When an isolated Cu adatom at an Ru-alloyed B-type step edge on Cu(111) (Ru in alternate edge sites) is calculated with r²SCAN+rVV10 (remark: this method missed its lab check on metal adatoms; the added element's arrangement is assumed), the energy change on adsorbing a free atom at the step's foot (negative if bound) is -3.971 eV.

We ran r²SCAN on an In atom (with a share of the trapped electrons; neighbours O at 2.09, 2.10, 2.17, 2.21 and 2.63 Å; nearest metal In at 2.96 Å; 2.31 Å from the defect) at an O vacancy holding one H (charge -1; as H on metal; the missing O was bonded to 4 In; nearest metals In at 1.9 Å, In at 2.2 Å, In at 2.3 Å, In at 2.7 Å and Zn at 2.9 Å) in amorphous ternary oxide containing indium and zinc in a mole ratio of 1 to 2 (remark: such values missed their lab check, which had only other elements; a learned potential made the glass; it may ionize in a larger cell; metals trap two of the electrons, and in HSE06 such forms are almost never as stable as charge +1; the sign means little, as η is near 1) and found that its ¹¹⁵In quadrupolar coupling constant C_Q is -264 MHz and its asymmetry parameter of the nuclear quadrupole interaction is 0.87.